formula, space group, system, functional, average isomer shift relative to the SmPd₃ source [mm/s]
monoclinic GAB, C2, Gd-155 Moessbauer spectrometry, DFT (r2SCAN), 0.54
Gd₄Cu₂O, I4/mmm, Gd-155 Moessbauer spectrometry, DFT (r2SCAN), 0.27
Gd₃SbO₃, C2/m, Gd-155 Moessbauer spectrometry, DFT (r2SCAN), 0.52
Rb₂Li₄Gd₄S₉, C2/m, Gd-155 Moessbauer spectrometry, DFT (r2SCAN), 0.51